Simulation summary

Within rVV10, As substituting for Se (site 3 of 3) in TaPtSSe3 in P3m1 (1 in 12) is found to have an electronic DOS in a window of about ±0.4 eV centered on the Fermi energy of 0.517 states/eV per atom.
The (001) facet of Co<sub>2</sub>PtNi<sub>8</sub> in C2/m (t<sub>film</sub> = 10.7 Å) was studied in BEEF-vdW, where its electron work function equals 4.50 eV.